According to r²SCAN+rVV10, interstitial Hf inside the layer in free-standing monolayer 1T-HfS2 (remark: such values missed their lab check) has a (2+/+) level relative to the valence band maximum of 0.98 eV, a (2+/+) level's depth below the conduction band minimum of 0.65 eV and a vacuum-referenced (+2/+1) charge transition level of -5.73 eV.
According to RPBE-D3//r²SCAN+rVV10, Me2AlCl on silicon(100)-(2×1) with one Cl atom on each dimer atom (molecular adsorption, coverage 0.85 nm⁻²) (remark: not checked against measurements; counts from the monomer, though the vapour can be largely dimers; at best metastable, as a reacted form is lower in r2SCAN+rVV10) has an E_ads (negative for stable adsorption) of -0.31 eV.
At the DFT (PBEsol) level, a single Ru adatom on Cu(1 ML, pseudomorphic)/Ir(111) (remark: the same calculation in r2SCAN+rVV10 missed its lab check on metal adatoms; the adatom is metastable, as it's lower once it enters or rearranges the surface; it's partly embedded in the top layer; the added element's arrangement is assumed) shows an adsorption energy relative to the free atom (negative = bound) of -4.992 eV.
According to transition-state theory with Eckart tunneling on ωB97M-V//ωB97X-D3(BJ), the gas-phase reaction MoO2Br2 + SiF(OH)(OSiH3)2 → MoO2(OSiF(OSiH3)2)Br + HBr (second reactant: a molecular model of a silanol beside a fluoride; surface modeled: silica) (remark: not checked against measurements) has a log₁₀ reaction probability per collision (100 °C, high-pressure limit) of -13.4, a log₁₀ reaction probability per collision (200 °C, high-pressure limit) of -12.2, a log₁₀ reaction probability per collision (300 °C, high-pressure limit) of -11.5 and a log₁₀ reaction probability per collision (400 °C, high-pressure limit) of -10.9.
At the PBEsol at r²SCAN's lattice level, Zn on the Ga site complexed with a H interstitial defect in InGaZnO₄ (IGZO) (P2/m) (Ga/Zn row ordering, q = 0, point group Cs) shows a H–O bond length at the defect of 0.995 angstrom and a d(H···O) from the defect H to the closest acceptor it faces of 1.797 angstrom.
At the r2SCAN meta-GGA level, an Ag dopant on a Cd site in zincblende cadmium sulphide (F4̄3m) shows a no. of unpaired e⁻ (charge 0) of 1 and a no. of unpaired e⁻ (charge -1) of 0.0.
According to rev-vdW-DF2, Al(CH₃) adsorbed on Mo(110) (periodic surface cell of 1.12 square nanometres) (remark: lies above a mixture of thinner and denser layers in rev-vdW-DF2) has a Φ at 5.3 adsorbates per nm² of 4.76 eV and a q_Bader per adsorbate (average, 5.3 nm⁻²) of 0.45 e.
According to scalar-relativistic ωB97M-V, the S + Ge system (two neutral atoms in free space) (zero of energy at infinitely separated atoms, lowest electronic state obtained) (remark: not checked against measurements) has a potential energy of interaction with the atoms 1.1 Å apart of 50.10 eV, a potential energy of interaction with the atoms 1.2 Å apart of 30.87 eV, a potential energy of interaction with the atoms 1.3 Å apart of 17.60 eV, a potential energy of interaction with the atoms 1.4 Å apart of 8.584 eV, a potential energy of interaction with the atoms 1.5 Å apart of 2.619 eV and a potential energy of interaction with the atoms 1.6 Å apart of -1.200 eV.
At the PBE0-D3(BJ)//ωB97X-D3(BJ) level, the gas-phase dissociative ionization e⁻ + ZnMe(OEt) → ZnMe⁺ + OEt + 2 e⁻ (remark: not checked against measurements; a structure keeps a stray imaginary mode) shows a thermochemical onset at 0 K of 10.80 eV.
At the RPBE ΔSCF on r²SCAN+rVV10 geometries level, a Cl atom (bonded to Ti, and to Ni of the surface) of intact adsorbed TiCl4 on bare NiSi(010), in the setting Pnma, whose b is the shortest axis (coverage 0.89 per nm²) (remark: its lab check passed, but had no case like this; the thin slab distorts; the surface is metastable, as it has a lower form; may be in another magnetic state; at best metastable, as a reacted form is lower) shows a Cl 2p3/2 core-level binding energy (CLBE, Fermi-level reference, aligned to one measured peak) of 198.53 eV.
At the r²SCAN+rVV10 level, In-doped tetragonal (P42/nmc) Hf₀.₅Zr₀.₅O₂ with In on 18.8% of cation sites and compensating vacancies on 4.69% of O sites (cell and ions relaxed to zero stress, single Hf₁₃Zr₁₃In₆O₆₁ SQS cell) (remark: this method missed its lab check; the tetragonal cell is distorted, and is tetragonal only on average; nearer to cubic than to tetragonal) shows a mean static dielectric constant at fixed strain of 26.7, a lowest principal low-frequency permittivity at constant strain, electronic plus ionic of 23.3, an intermediate principal static dielectric constant at constant strain of 27.2 and an ε_max^S (static, largest principal value) of 29.5.
At the CCSD(T)//ωB97X-D3(BJ) level, dissociative ionization of gas-phase BOBr by electron impact to give BBr⁺ + O + 2e⁻ (remark: not checked against measurements) shows a thermochemical onset at 0 K of 17.90 eV.
According to r²SCAN+rVV10, the reaction Si-O + H2O → Si-OH + H-O of one molecule with one Si-O bond in organosilicate glass (SiCOH) with two methyl groups to three Si (modelled as Si27C18O45H54) (at one 1.61 Å bond picked as typical, with the attacked Si bonded to 4 O, and the leaving O to 2 Si at an angle of 145° to the bond, in the product) (remark: the glass is a bond-switching model) has an attacked-Si Bader charge of 3.25 e, a Bader charge q(O) of the leaving atom of -1.46 e, an atoms-in-molecules (AIM) net charge of the molecule's oxygen of -1.50 e and a partial charge (Bader) on the transferred H of 0.66 e.
At the r²SCAN-D4//PBE0-D3(BJ) level, the gas-phase reaction La(NHtBu)3 → La(NHtBu)2 + NHtBu (remark: not checked against measurements) shows a ΔH_diss(298 K) of the bond of 347.2 kJ mol⁻¹.
At the r²SCAN+rVV10 level, R-stacked bilayer BN switching from Ab Bc to Ab Ca stacking by interlayer sliding (0.5 GPa pressure applied perpendicular to the layers, first letter is the lowest site, anion sites in capitals) (remark: not checked against measurements) shows a monolayer C11^2D of 304.7 N/m and a monolayer C12^2D of 64.7 N/m.
According to rev-vdW-DF2, the reaction SiF2I2* → SiFI2* + F* on Si-terminated NiSi2(111) (remark: not checked against measurements) has a ΔEr (each adsorbed species calculated separately) of -0.88 eV.
According to DFT (PBEsol), epitaxial Mo strained to the in-plane lattice of Nb(100) (remark: the same calculation in r2SCAN+rVV10 missed its lab check on wetting) has an energy per atom to add ML 1, referenced to strain-free bulk metal (negative if wetting) of 0.44 eV, a layer-resolved formation energy per atom, ML 2, relative to unstrained bulk metal of 0.07 eV, a layer-resolved formation energy per atom, ML 3, relative to unstrained bulk metal of 0.14 eV, a Δγ for the first monolayer, bulk-metal reference of 0.65 J/m^2, an Eb per atom at 1 ML vs. free atoms (positive = bound) of 6.68 eV and an energy per film atom to move the first monolayer from on top of the substrate to just below its top layer of -0.58 eV.
According to r2SCAN meta-GGA, an O atom (bonded to 3 In and 1 Ga; 3.62 Å from the defect) at interstitial H (charge -1; as a hydroxyl; nearest metals In at 2.6 Å, Zn at 2.7 Å, In at 2.7 Å, In at 2.7 Å and In at 2.8 Å) in a-In–Ga–Zn–O with cation ratio In:Ga:Zn = 2:1:2 (remark: such values missed their lab check; a learned potential made the glass; it may ionize in a larger cell; metals trap two of the electrons, and in HSE06 such forms are almost never as stable as charge +1; includes a lasting rearrangement of the glass) has a ¹⁷O quadrupolar coupling constant C_Q of 4.84 MHz and an asymmetry parameter η of the electric field gradient tensor of 0.23.
According to ωB97M-V/SMD//B3LYP-D4, the second transition state in the aqueous cleavage of the W-O bond of WO2(OH)-OWO2OH (a cluster model of WO3) by HF with H3O⁺ (3 further explicit waters, etchant at 1 mol/L, its parts already together, a path on which the metal first binds the new group; at this point: H transfer) has a W(central)–O(leaving) Wiberg index of 0.67, an IAO-derived charge of the tungsten center of 2.12 e and an IAO charge on the leaving O of -0.82 e.
At the RPBE//rev-vdW-DF2 level, the surface reaction SiClI₂* → SiClI* + I* on the Si-terminated IrSi(011) surface (axes b < a < c) (remark: not checked against measurements) shows a ΔEr (each adsorbed species calculated separately) of -0.78 eV.
At the r²SCAN+rVV10 level, polar orthorhombic Hf₀.₅Zr₀.₅O₂ (space group 29) with cation-site Sr at 6.25% and compensating O vacancies on 3.12% of the O sublattice (film orientation (001), 0% biaxial strain, Hf₁₅Zr₁₅Sr₂O₆₂ simulation cell, one quasi-random structure) shows a mean Z* of Sr of 2.64 e, a mean Z* of Hf of 5.19 e, a mean Z* of Zr of 5.26 e and a mean Z* of O of -2.61 e.
At the rev-vdW-DF2 on r²SCAN+rVV10 geometries level, one Y atom on a free-standing graphene monolayer with a divacancy and 4 substitutional N at its rim (remark: not checked against measurements; leaving the opening costs more) shows a penetration barrier through the sheet from the landing site of 2.35 eV.
According to r2SCAN meta-GGA, a Ga atom (bonded to 5 O; to 4 O without the defect; 3.12 Å from the defect) at an O vacancy holding one H (charge +1; as H on metal; the missing O was bonded to 1 In and 2 Zn; nearest metals Zn at 2.0 Å, Zn at 2.2 Å, In at 2.5 Å, Zn at 3.0 Å and In at 3.1 Å) in amorphous In-Ga-Zn oxide (In:Ga:Zn = 2:1:3) (remark: not checked against measurements; a learned potential made the glass; without the cell's charged background, about 0.2 eV higher per unit of positive charge; with the core hole its sign may differ) has an initial-state contribution to the Ga 1s binding energy shift from the average over Ga atoms in the defect-free film of -0.38 eV and a ΔEB(Ga 1s, initial state) with respect to the same site in the defect-free cell of -0.20 eV.
According to HSE06 hybrid DFT, cubic BAs (F-43m) has a separation between the boron atom and each of its 4 nearest arsenic atoms of 2.06 angstrom and a B–As stretching force constant for the 4 nearest As neighbors of 8.9 eV/Å².